When Mg2ZrZn6 (P6/mmm) is calculated with DFT (LDA), the average DOS within approximately ±0.2 eV of the Fermi level is 0.423 states/eV per atom.

When PdRuZrSi₂ (I4̄m2, no. 119) is calculated with DFT-PBEsol, the average DOS within approximately ±0.2 eV of the Fermi level is 0.416 states/eV per atom, the Hill-averaged shear modulus GH is 92.89 GPa, the polycrystalline Young's modulus (Hill) is 240.6 GPa, the c11 is 301.8 GPa, the c12 is 145.9 GPa and the c13 is 131.8 GPa.

We ran DFT-PBEsol on Cu₃Pt₂ (R3̄m, no. 166) and found that its average DOS within approximately ±0.2 eV of the Fermi level is 0.371 states/eV per atom.

When C15 V₂Ta (Fd3̄m, no. 227) is calculated with SOGGA, the average DOS within approximately ±0.2 eV of the Fermi level is 1.529 states/eV per atom.

We ran AM05 on LaNiAl4Ge2 (R-3m) (-1% biaxial strain in the (0001) plane) and found that its average DOS within approximately ±0.2 eV of the Fermi level is 0.234 states/eV per atom.

When CuAuCa₂P₂ (P6̄m2, no. 187) ((101̄0) plane strained biaxially by -0.5%) is calculated with LAK, the average DOS within approximately ±0.2 eV of the Fermi level is 0.144 states/eV per atom.

When Ir₄Ti₃HfY₂ (C222, no. 21) (+0.8% uniaxial deformation along [100]) is calculated with DFT-PBEsol, the average DOS within approximately ±0.2 eV of the Fermi level is 0.966 states/eV per atom, the energy relative to the unstrained structure is 0.475 meV/atom and the uniaxial stress σ (positive in tension) is 1.042 GPa.

When CuRhHf₄ (P4/mmm, no. 123) is calculated with DFT (LDA), the average DOS within approximately ±0.2 eV of the Fermi level is 0.556 states/eV per atom.

We ran DFT-r2SCAN on Pt₂TiHfCa (I4̄m2, no. 119) and found that its average DOS within approximately ±0.2 eV of the Fermi level is 0.539 states/eV per atom, its ħω_p (directional average) is 2.979 eV, its Drude ħω_p (ab-plane component) is 2.757 eV, its intraband plasma energy for polarisation parallel to the c axis is 3.381 eV, its orientation-averaged ρλ product is 23.16 10⁻¹⁶ Ω m² and its bulk resistivity × MFP, basal plane is 28.80 10⁻¹⁶ Ω m².

When InPtMg (F4̄3m, no. 216) is calculated with DFT (LDA), the average DOS within approximately ±0.2 eV of the Fermi level is 0.434 states/eV per atom, the mean carrier speed at the Fermi energy is 9.090 10⁵ m/s, the Hill-averaged shear modulus GH is 25.15 GPa, the polycrystalline Young's modulus (Hill) is 69.65 GPa, the c11 is 136.2 GPa and the c12 is 83.00 GPa.

We ran DFT-PBEsol on Mn2FeGa (P4/mmm) and found that its average DOS within approximately ±0.2 eV of the Fermi level is 0.816 states/eV per atom, its mean carrier speed at the Fermi energy is 2.560 10⁵ m/s, its spin polarization near the Fermi level is 1.05 %, its Hill-averaged shear modulus GH is 80.50 GPa, its polycrystalline Young's modulus (Hill) is 211.3 GPa and its c11 is 302.0 GPa.

We ran HSE03 on ZnAuZr₂ (Cmmm, no. 65) and found that its average DOS within approximately ±0.2 eV of the Fermi level is 0.692 states/eV per atom and its mean carrier speed at the Fermi energy is 5.615 10⁵ m/s.

When MoTiSi3C5 (P3m1) is calculated with LAK, the average DOS within approximately ±0.2 eV of the Fermi level is 0.290 states/eV per atom.

When Si₄GeSn₃ (Pmm2, no. 25) is calculated with r2SCAN+SOC, the average DOS within approximately ±0.2 eV of the Fermi level is 0.018 states/eV per atom.

When Zn₄HfTi (F4̄3m, no. 216) is calculated with DFT-HSE06, the average DOS within approximately ±0.2 eV of the Fermi level is 0.279 states/eV per atom, the spin polarization near the Fermi level is -3.21 % and the largest on-site spin moment is 1.640 Bohr magnetons.

When Mo4Pt3Ir (Cmm2) is calculated with r2SCAN+rVV10, the average DOS within approximately ±0.2 eV of the Fermi level is 0.505 states/eV per atom.

We ran r2SCAN+D3(BJ) on CuAl2Se4 (I-42m) and found that its average DOS within approximately ±0.2 eV of the Fermi level is 0.572 states/eV per atom.

When PdCeSb (P6₃/mmc, no. 194) is calculated with DFT-HSE06, the average DOS within approximately ±0.2 eV of the Fermi level is 0.255 states/eV per atom, the spin polarization near the Fermi level is 67.17 % and the largest on-site spin moment is 1.013 Bohr magnetons. Measurements on PdCeSb (phase not stated) find an ordered moment of 0.9 μB (for Ce, low temperature).

When InGaNBi (Pmn2₁, no. 31) is calculated with DFT-PBEsol (remark: doubtful: it relaxed to a cell whose proportions differ from the given one's by over 8%), the average DOS within approximately ±0.2 eV of the Fermi level is 0.312 states/eV per atom.

We ran DFT-r2SCAN on Ti₃Sb (Pm3̄m, no. 221) and found that its average DOS within approximately ±0.2 eV of the Fermi level is 1.323 states/eV per atom, its mean carrier speed at the Fermi energy is 2.153 10⁵ m/s, its ħω_p (directional average) is 3.651 eV and its orientation-averaged ρλ product is 10.65 10⁻¹⁶ Ω m².

We ran PBEsol+SOC on V₅S₄ (I4/m, no. 87) and found that its average DOS within approximately ±0.2 eV of the Fermi level is 0.643 states/eV per atom.

We ran PBEsol+SOC on MoTi₄ (I4/m, no. 87) and found that its average DOS within approximately ±0.2 eV of the Fermi level is 1.589 states/eV per atom.

When VYB₄ (P6/mmm, no. 191) is calculated with DFT (LDA), the average DOS within approximately ±0.2 eV of the Fermi level is 0.200 states/eV per atom, the Hill-averaged shear modulus GH is 230.9 GPa, the polycrystalline Young's modulus (Hill) is 522.3 GPa, the c11 is 567.0 GPa, the c12 is 50.28 GPa and the c13 is 111.5 GPa.

We ran DFT-r2SCAN on TaSi (Pnma, no. 62) and found that its average DOS within approximately ±0.2 eV of the Fermi level is 0.466 states/eV per atom.

When Cr2O (P-3m1) is calculated with MS2 (remark: not the ground state; doubtful), the average DOS within approximately ±0.2 eV of the Fermi level is 1.025 states/eV per atom and the mean carrier speed at the Fermi energy is 2.958 10⁵ m/s.

When Ga₂Au₂CaSr (P3̄m1, no. 164) is calculated with DFT-HSE06, the average DOS within approximately ±0.2 eV of the Fermi level is 0.462 states/eV per atom.

When Ga₂Ru₃Mn (P3̄m1, no. 164) (at the lattice parameters of MnNi₃Ga₂) is calculated with DFT-r2SCAN, the average DOS within approximately ±0.2 eV of the Fermi level is 0.494 states/eV per atom, the spin polarization near the Fermi level is 20.56 % and the largest on-site spin moment is 2.816 Bohr magnetons.

When AuLa₂Ge (Amm2, no. 38) (at the lattice parameters of La₂RhGe) is calculated with DFT-HSE06, the average DOS within approximately ±0.2 eV of the Fermi level is 0.569 states/eV per atom and the mean carrier speed at the Fermi energy is 4.018 10⁵ m/s.

We ran HISS on CaSr₂ (R3̄m, no. 166) and found that its average DOS within approximately ±0.2 eV of the Fermi level is 1.024 states/eV per atom and its mean carrier speed at the Fermi energy is 4.178 10⁵ m/s.

We ran DFT (LDA) on MoWGe₄ (C2/m, no. 12) and found that its average DOS within approximately ±0.2 eV of the Fermi level is 0.260 states/eV per atom.

We ran DFT-HSE06 on LaPtCu4 (P-6m2) (on the lattice of SrPtCu4) and found that its average DOS within approximately ±0.2 eV of the Fermi level is 0.410 states/eV per atom.

When Ti6LiAs2 (P-62m) is calculated with DFT-PBEsol, the average DOS within approximately ±0.2 eV of the Fermi level is 0.994 states/eV per atom, the Hill-averaged shear modulus GH is 71.76 GPa, the polycrystalline Young's modulus (Hill) is 181.3 GPa, the c11 is 227.3 GPa, the c12 is 81.21 GPa and the c13 is 92.67 GPa.